We ran PBEsol on the (110) surface of RbAlS2 [Ama2] (10.5 Å film) and found that its conduction band minimum below the vacuum level is 2.9 eV. We ran LDA on cubic Ti₂NbIn [Fm3̄m, cubic] and found that its electronic DOS in a window of about ±0.2 eV centered on the Fermi energy is 0.914 states/eV per atom and its Fermi-surface average of vF is 3.436 10⁵ m/s. When Ti_Zr in tetragonal Zr₄NbC₄ [I4/m, tetragonal] (1 of 16 replaced) is calculated with r2SCAN, the electronic DOS in a window of about ±0.4 eV centered on the Fermi energy is 0.401 states/eV per atom. We ran AM05 on Ag2Zn3Ga2 [C2/m] and found that its electronic DOS in a window of about ±0.2 eV centered on the Fermi energy is 0.285 states/eV per atom.